Computed values

1. ordered WS$_{0.5}$Se$_{1.5}$ (Pmn2$_{1}$, orthorhombic), -2.25% biaxial strain in the (001) plane: r²SCAN hole conductivity effective mass (directional harmonic mean) 0.883 m0
2. LaLuTa2O8 (C2), -3.6% biaxial strain in the (100) plane: PBEsol (remark: doubtful) hole conductivity effective mass (directional harmonic mean) 1.978 m0
3. ordered W$_{0.25}$Mo$_{0.75}$S$_{2}$ (P6$_{3}$/mmc, hexagonal): PBE+D3(BJ) hole conductivity effective mass (directional harmonic mean) 0.700 m0, ΔE relative to the Pmm2 configuration -0.557 meV atom⁻¹
4. Ca$_{2}$BiTaO$_{6}$ (I4/m, tetragonal): PBEsol hole conductivity effective mass (directional harmonic mean) 0.478 m0
5. SiZr2GeO8 (Pmm2), at 0.5 GPa: PBE+D3(BJ) (remark: doubtful) hole conductivity effective mass (directional harmonic mean) 1.324 m0
6. anatase-type tin dioxide (I4$_{1}$/amd, tetragonal), +1.2% biaxial strain in the (001) plane: r²SCAN hole conductivity effective mass (directional harmonic mean) 2.864 m0, E(ε) − E(0) 3.164 meV atom⁻¹, average in-plane stress (σ$_{xx}$ + σ$_{yy}$)/2 (tensile > 0) 3.060 GPa
7. PbSrTi2O6 (Pmm2): PBE (remark: doubtful) hole conductivity effective mass (directional harmonic mean) 1.475 m0
8. MgZnSi2N4 (Pc), at 20 GPa: LDA hole conductivity effective mass (directional harmonic mean) 1.091 m0